Computed values

## ZnK₂MgH₆ in Fm3̄m, no. 225
PBEsol+D3(BJ) results
formation energy: -0.24 eV per atom

## In₂CuPdAu₂ in P4̄m2, no. 115
HSE06 hybrid DFT results
lowest optical phonon at the zone centre (negative if imaginary): 60.41 cm⁻¹